{"compound": "[1-210](20-25) symmetric tilt GB (tilt axis, then GB plane) in hcp Os", "method": "r2SCAN", "remark": "a lower structure may exist; may depend on the cell's size", "closest Os-Os approach [Å]": 2.56}